Computed values

1. one HF molecule on free-standing monolayer h-BN with a 16-atom hole (four rings, fused as in pyrene) whose 10 rim atoms each carry one H, the relaxed defect's two sides differ, and one is called the upper, in its physisorption well on the way out below: r²SCAN+rVV10 height of its centre of mass above the sheet's mid-plane -2.46 Å, lateral distance of its centre of mass from the defect's centre 3.43 Å, angle between the line from the molecule's F to its H and the normal that points away from the sheet 162 degrees, Bader charge of the molecule -0.06 e, shortest distance from the molecule's H to the sheet's N 1.79 Å, F-H bond length in the molecule 0.953 Å